Formula, Space group, System, Functional, Volume [Å3/atom]
BaLaTe2, R-3m, (0001)-plane biaxial strain: +2%, HSEsol+SOC, 37
Mg2AgZn3, R-3m, -, HSE06, 17
BeSnP2, I-42d, -, PBEsol, 20
Ge2MoSiO6, R3, -, r2SCAN+rVV10, 13